Calculated properties

Be migration along the Si⁰–Si²⁺–O path at the Si(001)/SiO₂ interface under -3.5% strain (model A, entry 12, Si–Si distance 2.33 Å, Si–O–Si angle 138°)
functional: PET-MAD (a learned potential)
energy difference for the hop (final minus initial): 0.220 eV
hopping barrier: 0.962 eV

B hopping along Sn(for Si⁰)-Ge(for Si³⁺)-O at a Si(110)/SiO2 interface, model A (entry 1: Si-Si 2.33 Å, Si-O-Si 125°)
functional: HSE06
remark: the structure didn't stay intact
energy difference for the hop (final minus initial): -1.66 eV
hopping barrier: 0.875 eV

Ga hopping along NH(for O)-Sc(for Si⁴⁺)-O at a Si(110)/SiO2 interface, model C (around 1: Si-O-Si 123° and 144°)
functional: PET-MAD (a learned potential)
energy difference for the hop (final minus initial): -0.198 eV
hopping barrier: 0.465 eV

Cu hopping along O-Si⁴⁺-O in amorphous SiO2, model B (around 63: Si-O-Si 130° and 136°) with charge +1
functional: PET-MAD (a learned potential)
energy difference for the hop (final minus initial): -1.82 eV
hopping barrier: 0 eV

Si hopping along Ge(for Si³⁺)-O-Si⁴⁺ at a Si(110)/SiO2 interface, model D (across 7: Si-O-Si 127°) at -3.0% strain
functional: PET-MAD (a learned potential)
energy difference for the hop (final minus initial): 0.873 eV
hopping barrier: 1.22 eV

carbon diffusion step along C–C–C on the Si(III), O and Si(IV) positions, respectively, at the interface between (111) silicon and SiO₂ (model A, across site no. 42, where the Si–O–Si angle is 162°)
functional: PET-MAD (a learned potential)
energy difference for the hop (final minus initial): -0.207 eV
hopping barrier: 1.22 eV

Ar jump along Si(0)–Si(III)–O at the thick SiO₂/Si(001) interface (structure F, entry 7, with a Si–Si distance of 2.35 Å and a Si–O–Si angle of 131°)
functional: PET-MAD (a learned potential)
energy difference for the hop (final minus initial): -0.473 eV
hopping barrier: 0.115 eV

Ge hopping along O-Si⁴⁺-O at a Si(001)/SiO2 interface, model A (around 1: Si-O-Si 118° and 132°)
functional: PET-MAD (a learned potential)
energy difference for the hop (final minus initial): -0.654 eV
hopping barrier: 0 eV

Bi migrating at the Si(001)–SiO₂ boundary (path Si⁰→Si³⁺→O, model A, entry #1, r(Si–Si) = 2.39 Å, θ(Si–O–Si) = 118°)
functional: HSE06
energy difference for the hop (final minus initial): 0.365 eV
hopping barrier: 1.01 eV

O hop at Si(001)/SiO₂ (interface model A, path Si⁰-Si²⁺-O, entry #12, Si-Si = 2.33 Å, Si-O-Si = 138°)
functional: HSE06 (CP2K, on a learned potential's structure)
energy difference for the hop (final minus initial): 4.81 eV
hopping barrier: 5.11 eV

atom of sulfur moving across linkage 15 (Si²⁺-O-Si⁴⁺, bond angle of 142 degrees) in model A of the interface between Si(001) and SiO₂
functional: PET-MAD (a learned potential)
energy difference for the hop (final minus initial): 0.422 eV
hopping barrier: 0.919 eV

B jump across site 14 at Si(001)/SiO₂ (model A, path Ge→N→Si²⁺, Ge on one Si²⁺ site, N on the O site, Si-O-Si = 142°, strain ε = +7.0%)
functional: PET-MAD (a learned potential, repeats: 2x2x1)
energy difference for the hop (final minus initial): 0.540 eV
hopping barrier: 2.33 eV